First-principles data

When the Pt interstitial in tetragonal ZrO$_{2}$ is calculated with DD-RSH-CAM, the distance from the Pt atom to its nearest neighbour, O (charge +5) is 1.94 Å, the distance from the Pt atom to its nearest neighbour, O (charge +4) is 1.97 Å, the distance from the Pt atom to its nearest neighbour, O (charge +2) is 1.97 Å and the distance from the Pt atom to its nearest neighbour, O (charge 0) is 1.97 Å.